DFT results

amorphous InGaZnO4 with a low mass density of 4.75 g cm⁻³, In atom (with a share of the trapped electrons; neighbours O at 2.14, 2.19, 2.19 and 2.36 Å; nearest metal Ga at 2.74 Å; 3.66 Å from the defect) at interstitial H (charge -1; as a hydroxyl; nearest metals In at 2.7 Å, In at 2.8 Å, In at 2.8 Å, Ga at 2.8 Å and Ga at 2.9 Å) by HSE06 ΔSCF on r2SCAN geometries (remark: not checked against measurements; a learned potential made the glass; it may ionize in a larger cell; metals trap two of the electrons, and in HSE06 such forms are almost never as stable as charge +1; includes a lasting rearrangement of the glass; without the cell's charged background, about 0.2 eV higher per unit of positive charge) => In 3d core-level binding energy shift relative to the In average in the defect-free film -0.58 eV